Simulation summary

adsorption structure of O3 on bare, non-hydroxylated β-Si3N4(10-10) (molecular adsorption, coverage 0.76 nm⁻²) was studied in r²SCAN+rVV10 (remark: a bond of the surface opens), where its minimum O-Si distance between adsorbate O and surface Si equals 1.68 Å and its largest O-O bond length change upon adsorption equals 0.216 Å.